We ran r²SCAN on HSE06 geometries on Mg on Al's site next to Mg on Al's site in wurtzite AlN (P63mc) (charge +1, spin 3/2, about C1 symmetry, nucleus: N with 2 Al at 1.87 to 1.88 Å and 2 Mg at 2.05 to 2.09 Å, with the most spin) and found that its C<sub>Q</sub>(¹⁴N) is 4.61 MHz and its Voronoi atomic spin population ρ is 0.615 electrons.